Simulation summary

r2SCAN+U run on Sr₆BiFe(BO₃)₆ (space group R3̄) (remark: the magnetic order is undecided) finished: net magnetic moment μ = 0.16 μB/atom
DFT-r2SCAN run on V₂CrC₂ (space group I4/mmm) finished: net magnetic moment μ = 0.00 μB/atom
r2SCAN+U run on Li₂Fe(O₂)(PO₄) (space group P2₁/m) finished: net magnetic moment μ = 0.00 μB/atom
DFT-r2SCAN run on Cr3SiTe3 (space group R-3m) finished: net magnetic moment μ = 0.46 μB/atom
DFT-r2SCAN run on TmB₁₈C₃ (space group Imma) (remark: 4f moments left out) finished: net magnetic moment μ = 0.00 μB/atom
DFT-r2SCAN run on Sc2Ti3N6 (space group C2/m) finished: net magnetic moment μ = 0.00 μB/atom
DFT-r2SCAN run on Mo9Si (space group P21/c) finished: net magnetic moment μ = 0.00 μB/atom
DFT-r2SCAN run on La3Ti2N6 (space group I4/mmm) finished: net magnetic moment μ = 0.00 μB/atom
DFT-r2SCAN run on Zr₃NbMo₄N₈ (space group Pm) finished: net magnetic moment μ = 0.00 μB/atom
r2SCAN+rVV10 run on PdTeO₄ (space group P2/m) finished: net magnetic moment μ = 0.00 μB/atom
r2SCAN+U run on MgMn₂F₆ (space group P4₂/mnm) finished: net magnetic moment μ = 0.00 μB/atom
DFT-r2SCAN run on HfTc2O6 (space group C2/m) finished: net magnetic moment μ = 0.00 μB/atom
r2SCAN+rVV10 run on ZnIn₂P₂Te (space group Pmn2₁) finished: net magnetic moment μ = 0.00 μB/atom
DFT-PBEsol run on Mn2FeS3 (space group P4/nmm) finished: net magnetic moment μ = 0.00 μB/atom
r2SCAN+rVV10 run on C₅H₄ (space group P2₁/m) finished: net magnetic moment μ = 0.00 μB/atom
DFT-r2SCAN run on Co₂Ni₃In (space group P3̄m1) (remark: the magnetic order is undecided) finished: net magnetic moment μ = 0.82 μB/atom